Simulation summary

Compound, Space group, System, Theory, Remark, Largest atomic spin magnetic moment [μB]
hexagonal Cr2SbTe, P-6m2, "+2.4% biaxial strain in the (0001) plane, other dimensions held", HSE06, -, 3.805
monoclinic LiNiAs2O7, P21, -, PBE+U, -, 1.430
tetragonal NaMnVF6, P42nm, -, r2SCAN, -, 4.602
tetragonal K2FeP2O7, P-421m, -, r2SCAN, -, 3.630
orthorhombic Fe2OF3, Cmcm, +0.5% biaxial strain in the (001) plane, LDA+U, not the ground state, 4.061
tetragonal La2ScFeO6, P4/mmm, -, LDA, doubtful, 2.037
triclinic Ba4SrV5O15, P1, -, PBE+U, -, 1.780
Ti4Cr2Ge5, Ibam, -, PBE, -, 0.610